Computed values

With r²SCAN, we obtain for an O atom (bonded to 2 In and 2 Ga; 3.39 Å from the defect) at an O vacancy (charge 0; the missing O was bonded to 2 In and 1 Ga; nearest metals In at 1.5 Å, In at 2.0 Å, Ga at 2.9 Å, Ga at 3.2 Å and In at 3.2 Å) in low-density non-crystalline InGaZnO₄ (mass density 5.53 g/cm³) (remark: such values missed their lab check; a learned potential made the glass; the sign means little, as η is near 1) a quadrupole coupling C_Q of ¹⁷O of 2.75 MHz and a field-gradient asymmetry η of 0.98.